DFT results

[DFT-r2SCAN] Zn segregated at the Σ5 (210)[001] symmetric tilt grain boundary in fcc Cu, one impurity atom per 0.86 nm² (remark: this method missed its lab check): impurity segregation energy from substitutional solution in bulk copper, energetically most favourable site (negative if bound) = -0.16 eV